{"formula": "Ru(0001), with a quarter layer of O in hcp hollows (2×2)", "case": "Mo atom (in ClMoO2; bonded to 2 O and Cl, and to O of the surface) of reacted MoO2Cl2 (split into ClMoO2 (on O and Ru) and Cl (on Ru)), coverage 0.99 per nm²", "xc": "RPBE ΔSCF on r²SCAN+rVV10 geometries", "remark": "not checked against measurements; other products may be lower; less sure for a transition metal in a compound", "binding-energy shift ΔE_B of the Mo 3d5/2 level from that of Mo bound to 2 O and 2 Cl in gaseous MoO2Cl2 after addition of the adsorbate-free surface's work function φ [eV]": -4.40}
{"formula": "dissociation of InFBr2 into InBr2 and F in the gas phase", "xc": "ωB97M-V//ωB97X-D3(BJ)", "remark": "not checked against measurements", "bond dissociation energy at 0 K [eV]": 4.47}
{"formula": "amorphous 4:2:3 indium-gallium-zinc oxide", "case": "In atom (neighbours O at 2.12, 2.13, 2.15 and 2.22 Å; H at 1.87 Å; nearest metal In at 3.10 Å; 1.87 Å from the defect) at an O vacancy holding one H (charge +1; as H on metal; the missing O was bonded to 2 In and 1 Zn; nearest metals In at 2.0 Å, Zn at 2.1 Å, In at 2.1 Å, Ga at 3.5 Å and In at 3.5 Å)", "xc": "LAK on r²SCAN geometries", "remark": "such values missed their lab check, which had only other elements; a learned potential made the glass", "nuclear quadrupole interaction constant C_Q(¹¹⁵In) [MHz]": 158, "η (EFG)": 0.67}
{"formula": "atomic Cl adsorbed on amorphous SiO2 with 4.1 Si-CH3 per nm²", "case": "0.69 adsorbates per nm²", "xc": "RPBE-D3//r²SCAN+rVV10", "remark": "not checked against measurements; one small patch, and a learned potential made the glass; at best metastable, as a reacted form is lower in r2SCAN+rVV10", "energy of adsorption, negative when adsorption is favorable [eV]": -0.38, "adsorption energy using one-half the total energy of free Cl2 as the zero [eV]": 0.92}
{"formula": "polar o-Hf0.5Zr0.5O2 with 6.25% of the cations replaced by Si", "case": "(001) layer biaxially strained by -2%, one Hf15Zr15Si2O64 quasirandom cell, no configurational averaging", "xc": "r²SCAN+rVV10", "Bader charge of Si (average) [e]": 3.30, "Bader charge of Hf (average) [e]": 2.72, "Bader charge of Zr (average) [e]": 2.69, "Bader charge of O (average) [e]": -1.37}
{"formula": "Hf0.25Zr0.75O2 (Pca2₁)", "case": "σ = 0, single SQS configuration, Zr24Hf8O64", "xc": "HSE", "average low-frequency dielectric constant at constant strain": 23.7, "low-frequency dielectric constant along [100], the long axis, at constant strain": 20.3, "strain-clamped static dielectric constant ε_bb": 25.7, "static dielectric constant parallel to the polarization axis c at constant strain": 25.1}
{"formula": "electron-impact fragmentation of LaCl2I gas into the cation LaCl2⁺ and the atomic anion I⁻", "xc": "CCSD(T)//ωB97X-D3(BJ)", "remark": "not checked against measurements", "thermochemical threshold E_th(0 K) [eV]": 6.81}
{"formula": "gaseous GeH2FCl⁻", "case": "doublet, anion of: chlorofluorogermane", "xc": "ωB97X-D3(BJ)", "H-Ge-H bond angle [°]": 109}
{"formula": "Si-Br bond cleavage in Si(SiH3)3-Br (cluster model of halogen-etched Si) by aqueous HF2⁻", "case": "3 additional explicit water molecules, 1 M etchant, associative mechanism", "xc": "r²SCAN-D4/SMD//B3LYP-D4", "remark": "this method missed its lab check; no saddle was found, so a constrained structure stands in for it", "activation free energy from the separated reactants to the first transition state (Si–F bond formation) at 25 °C [kJ/mol]": 29.3, "ΔG_TS2 relative to the free reactants (Si-Br breaking, T = 25 °C) [kJ/mol]": 38.3}
{"formula": "Si substituting for Ru at the coincidence interface of RuAl(110) with Ta-terminated WC-type TaN(0001)", "case": "one solute atom per 1.51 nm², matched at 6:10 surface cells, rotated by 24.7°, TaN strained by 1.6% and -0.5%", "xc": "GGA-PBEsol", "remark": "not checked against measurements; an idealized interface, with no sites tried inside the TaN; a lower, rearranged form isn't counted", "energy of the solute at its most stable segregation site minus that on a substitutional site in bulk RuAl [eV]": -0.38}
{"formula": "hydrogenated amorphous silicon nitride (SiN:H) with 20% H (modelled as Si44N62H26)", "case": "reaction Si-H + HF → Si-F + H2 of one molecule with one Si-H bond, at one 1.49 Å bond picked for a low product, with the attacked Si bonded to 1 H and 3 N, and the leaving H to 1 Si", "xc": "r²SCAN+rVV10", "remark": "barely checked against measurements; the glass is a bond-switching model; probably about 0.2 eV too low, to judge by coupled cluster on molecules", "transition-state energy relative to the gas-phase molecule and pristine glass [eV]": 0.85, "activation energy relative to the molecule's lowest-energy state next to the bond [eV]": 1.02}
{"formula": "an extra Na atom in amorphous Y2O3", "case": "charge +1, mean over cells' lowest sites", "xc": "r²SCAN", "remark": "a learned potential made the glass", "QTAIM charge of Na [e]": 0.85, "total magnetisation [Bohr magnetons]": 0}
{"formula": "gaseous B(OH2)", "case": "name: aquaboron", "xc": "ωB97X-D3(BJ)", "remark": "the neutral has a lower form", "distance between the boron and oxygen atoms [Å]": 1.761}
{"formula": "the reaction SiIN(C(CH3)(NCH3))(CH3)* → Me-amd* + SiI* on Ni-terminated δ-Ni2Si(100) (axes b < a < c)", "case": "Me-amd: N,N'-dimethylacetamidinate", "xc": "rev-vdW-DF2", "remark": "not checked against measurements; an adsorbate has partly split; a bond is so stretched that an adsorbate may be little more than its pieces", "surface reaction energy ΔE, each adsorbate in its own cell [eV]": 0.15}
{"formula": "amorphous 1:3:2 indium-gallium-zinc oxide", "case": "O atom (bonded to 1 In, 1 Ga and 2 Zn; 3.68 Å from the defect) at interstitial H (charge +1; as a hydroxyl; nearest metals Zn at 2.5 Å, In at 2.7 Å, Zn at 2.8 Å, Ga at 3.0 Å and Zn at 3.0 Å)", "xc": "LAK on r²SCAN geometries", "remark": "such values missed their lab check; a learned potential made the glass", "electric quadrupole coupling constant C_Q of the O-17 nucleus [MHz]": 2.36}
{"formula": "TiSi2(001) (Strukturbericht C54, clean surface)", "case": "surface Ti atom (bonded to H and 8 Si, and to Si of the adsorbate; level with the adsorbate-free surface's top heavy atom) beside intact adsorbed trisilylamine, adsorbate coverage of 0.64 per nm²", "xc": "RPBE ΔSCF on r²SCAN+rVV10 geometries", "remark": "its lab check passed, but had no case like this; the thin slab distorts; the surface is metastable, as it has a lower form; at best metastable, as a reacted form is lower; a bond of the surface opens", "Ti 2p3/2 binding energy shift relative to the substrate peak [eV]": 0.44}
{"formula": "bare Ge(100), with buckled dimers (p(2×2))", "case": "S atom (bonded to H and C, and to Ge of the surface) of intact adsorbed EtSH, coverage 0.78 per nm²", "xc": "r²SCAN ΔSCF on r²SCAN+rVV10 geometries", "remark": "not checked against measurements; less sure, as electrons probably drifted into a level that the hole pulls down", "S 2p3/2 core-level shift relative to S bonded to H and C in gas-phase ethanethiol [eV]": -0.29, "final-state (screening) part of the S 2p3/2 shift (relative to S bonded to H and C in gaseous EtSH) [eV]": -2.79}
{"formula": "gas-phase ion-pair formation e⁻ + InMe2(NMe2) → InMe(NMe2)⁺ + CH3⁻ + e⁻", "xc": "r²SCAN-D4//ωB97X-D3(BJ)", "remark": "not checked against measurements", "thermochemical threshold E_th(0 K) [eV]": 8.76}
{"formula": "fcc Rh(111) / fcc Al(111) interface", "case": "layers bottom-up, max. strain 2.6%, close-packed directions parallel", "xc": "RPBE", "remark": "the same calculation in r2SCAN missed its lab check; an idealized interface", "work of adhesion between lower Rh and upper Al [J m-2]": 4.36}
{"formula": "fluorinated α-Al2O3(0001), with 15.3 F per nm²", "case": "ligand transfer F* + BCl3 → Cl* + BFCl2, which hands Cl to a top Al atom (originally bonded to 3 O and 3 F), 1.37 nm² cell", "xc": "RPBE//r²SCAN+rVV10", "remark": "r2SCAN+rVV10 missed its lab check on barriers; a surface atom is also pulled from its site", "activation barrier relative to the adsorbed state [eV]": 2.73, "apparent activation barrier relative to the separated reactants [eV]": 2.91, "reverse barrier from the adsorbed products [eV]": 1.21, "E_a,overall (largest rise from any state to a later one, incl. desorption) [eV]": 2.91}
{"formula": "bare copper(111)", "case": "AlCl3 adsorbed on a full inhibitor layer of butanethiol (bound by BuSH → C4H9S* + ½ H2; 6.1 per nm²), less one molecule per cell,, 1.48 nm² supercell", "xc": "r²SCAN+rVV10", "remark": "not checked against measurements; the adsorbed precursor has a lower state, perhaps behind a barrier", "molecular ΔE_ads (negative for binding) [eV]": -0.58}
{"formula": "a-InGaZnO4 (cooling rate 3 K/ps)", "case": "O atom (bonded to 2 Ga and 1 Zn; 2.30 Å from the defect) at an O vacancy holding one H (charge +1; as H on metal; the missing O was bonded to 2 Ga and 1 Zn; nearest metals Ga at 1.7 Å, Zn at 1.8 Å, Ga at 2.1 Å, Zn at 3.6 Å and In at 3.6 Å)", "xc": "HSE06 on r²SCAN geometries", "remark": "such values missed their lab check; a learned potential made the glass; includes a lasting rearrangement of the glass; the sign means little, as η is near 1", "electric quadrupole coupling constant C_Q of the O-17 nucleus [MHz]": 6.28}
{"formula": "Cl transfer from adsorbed Al(N(CH3)2)2Cl to the Al-terminated RuAl(100) surface to leave adsorbed Al(N(CH3)2)2", "xc": "r²SCAN+rVV10//rev-vdW-DF2", "remark": "the same calculation in rev-vdW-DF2 missed its lab check", "E_TS − E_IS, with the adsorbed reactant as initial state [eV]": 0.84, "E_a,app (from the gas-phase reactant) [eV]": -2.53}
{"formula": "cubic zinc selenide", "case": "Zr_{Zn}", "xc": "r²SCAN", "Bader charge on Zr for defect charge state q = +2 [e]": 2.01, "Bader charge on Zr for defect charge state q = +1 [e]": 1.74, "Bader charge on Zr for defect charge state q = 0 [e]": 1.42}
{"formula": "the reaction CH2CHCC* → CHCHCC* + H* on Mo(111)", "xc": "rev-vdW-DF2", "remark": "not checked against measurements", "surface reaction energy ΔE, each adsorbate in its own cell [eV]": -0.28}
{"formula": "neutral V atom interacting with a neutral Te atom in vacuum", "case": "lowest state identified, spin-unrestricted SCF", "xc": "scalar-relativistic r²SCAN", "net number of unpaired spins at a separation of 1.4 Å": 5, "net number of unpaired spins at a separation of 1.5 Å": 3, "net number of unpaired spins at a separation of 1.6 Å": 3, "net number of unpaired spins at a separation of 1.8 Å": 3, "net number of unpaired spins at a separation of 2 Å": 3}
{"formula": "the gas-phase dissociation GeMeI3⁺ (rearranged) → GeMeI2 + I⁺", "xc": "ωB97M-V//ωB97X-D3(BJ)", "remark": "not checked against measurements", "fragmentation energy at 0 K [eV]": 3.87}
{"formula": "the gas-phase dissociation ZrF4(OMe2)⁺ (in loosely held pieces) → ZrF4 + Me2O⁺", "xc": "ωB97M-V//ωB97X-D3(BJ)", "remark": "not checked against measurements", "fragmentation energy at 0 K [eV]": 0.28}
{"formula": "oxygen vacancy in TiN(001)/a-Ta2O5/TiN(001) stack with 5.2 extra O atoms per nm²", "case": "2.0 Å from the outermost atomic plane of the electrode at interface 1, coordinated by 1 Ta and 1 Ti, 8.6×10¹³ cm⁻²", "xc": "HSE", "remark": "one site in one model", "number of electrons transferred from the defect to the electrode (Bader)": 0.82}
{"formula": "gaseous Zr(NEtMe)", "case": "name: (ethylmethylamido)zirconium", "xc": "ωB97M-V//ωB97X-D3(BJ)", "Zr 4d component of the MO hosting the attached electron after geometry relaxation of the anion [%]": 91, "added-electron orbital character not attributable to occupied free-atom shells (geometry-optimized anion) [%]": 6, "root-mean-square (RMS) radius of the orbital occupied by the extra electron in the geometry-optimized anion [Å]": 1.7}
{"formula": "a-Si3N4 with 4.3 NH2/nm² and 4.3 NH/nm²", "case": "reaction PhCOOH → C7H5O2* + H* (PhCOOH = benzoic acid), 1.16 nm² supercell", "xc": "rev-vdW-DF2//r²SCAN+rVV10", "remark": "not checked against measurements; its edge-sharing tetrahedra may be unusually reactive; one patch of a glass that a learned potential made; the slab has a lower form", "ΔE, separated reactants → adsorbed products [eV]": -1.26}
{"formula": "amorphous 1:3:6 indium-gallium-zinc oxide", "case": "Zn atom (bonded to 3 O; to 4 O without the defect; 2.92 Å from the defect) at an O vacancy (charge +2; the missing O was bonded to 1 Ga and 3 Zn; nearest metals Ga at 2.1 Å, Zn at 2.4 Å, Zn at 2.4 Å, Zn at 2.6 Å and Zn at 2.9 Å)", "xc": "r²SCAN", "remark": "not checked against measurements; a learned potential made the glass; includes a lasting rearrangement of the glass; without the cell's charged background, about 0.2 eV higher per unit of positive charge; with the core hole its sign may differ", "initial-state contribution to the Zn 1s binding energy shift from the average over Zn atoms in the defect-free film [eV]": 0.71, "initial-state Zn 1s core-level binding energy shift relative to the same atom in the defect-free structure [eV]": 0.58}